Simulation summary

Task: estimate the r2SCAN+rVV10 result for non-crystalline SiO2-K2O-P2O5 (molar ratio 72.6:19.1:8.3) (remark: a learned potential made the glass).
Answer: electronic dielectric constant 2.19 and static dielectric constant 5.47

Q: What does HSE06 give for carbon in an interstitial position (C_i) in non-crystalline Hf16.67O66.67Si16.67 (site-averaged) (remark: this method failed its lab check; a learned potential made the glass)?
A: The transition level above valence band (0/-1) is 3.88 eV, the transition level below conduction band (0/-1) is 2.06 eV, the transition level above valence band (-1/-2) is 3.98 eV, the transition level below conduction band (-1/-2) is 1.96 eV, the transition level above valence band (-2/-3) is 4.97 eV and the transition level below conduction band (-2/-3) is 0.96 eV.

Task: estimate the r2SCAN+rVV10 result for non-crystalline Te60Si23As17 (remark: a learned potential made the glass).
Answer: harmonic heat capacity (500 K) 0.254 J/(g K) and harmonic heat capacity (600 K) 0.256 J/(g K)

Q: What does r²SCAN give for non-crystalline Se53Ge28S19 (remark: a learned potential made the glass)?
A: The static dielectric constant is 7.139.

Q: What does r2SCAN+rVV10 give for amorphous Zn52Ga24Al17Zr7 oxide (remark: a learned potential made the glass)?
A: The Cahill-Pohl minimum thermal conductivity at 300 K is 1.0 W/(m K), the Cahill-Pohl minimum thermal conductivity at high temperature is 1.2 W/(m K), the longitudinal speed of sound is 5.48 km/s and the transverse speed of sound is 2.76 km/s.

Q: What does r2SCAN+rVV10 give for non-crystalline BaO-HfO2-Ta2O5 (molar ratio 56.5:30.5:13) (remark: a learned potential made the glass)?
A: The harmonic heat capacity (500 K) is 0.323 J/(g K) and the harmonic heat capacity (600 K) is 0.332 J/(g K).

Q: What does r2SCAN+rVV10 give for non-crystalline SnO2-In2O3 (32.5 mol% In2O3, balance SnO2) (remark: a learned potential made the glass)?
A: The harmonic heat capacity (500 K) is 0.427 J/(g K) and the harmonic heat capacity (600 K) is 0.440 J/(g K).

Q: What does r2SCAN with HSE06's shift give for amorphous C50Si50 at 2.539 g/cm³ (remark: a learned potential made the glass; this method failed a lab check: refractive index)?
A: The refractive index at 633 nm is 2.868.

Task: estimate the r2SCAN+rVV10 result for non-crystalline Ge43Se40Si17 (remark: a learned potential made the glass; this method failed its lab check; its conductivities tend to be low).
Answer: Allen-Feldman thermal conductivity (100 K) 0.195 W/(m K), Allen-Feldman thermal conductivity (150 K) 0.212 W/(m K), Allen-Feldman thermal conductivity (200 K) 0.220 W/(m K), Allen-Feldman thermal conductivity (250 K) 0.224 W/(m K), Allen-Feldman thermal conductivity (400 K) 0.228 W/(m K) and Allen-Feldman thermal conductivity (500 K) 0.229 W/(m K)

Q: What does r2SCAN+rVV10 give for amorphous Al50Si39Mg11 oxide (remark: a learned potential made the glass)?
A: The harmonic heat capacity (100 K) is 0.251 J/(g K), the harmonic heat capacity (150 K) is 0.418 J/(g K), the harmonic heat capacity (200 K) is 0.561 J/(g K), the harmonic heat capacity (250 K) is 0.679 J/(g K), the harmonic heat capacity (300 K) is 0.775 J/(g K) and the harmonic heat capacity (400 K) is 0.913 J/(g K).

Q: What does r2SCAN+rVV10 give for non-crystalline O57.14Sn14.29Zn28.57 (remark: a learned potential made the glass)?
A: The electronic dielectric constant is 4.27 and the static dielectric constant is 14.5.

Q: What does r2SCAN+rVV10 give for amorphous Zr36Hf35Al29 oxide (remark: a learned potential made the glass)?
A: The mean Born charge (Al) is 3.06 e, the mean Born charge (Hf) is 4.88 e, the mean Born charge (O) is -2.36 e and the mean Born charge (Zr) is 4.99 e.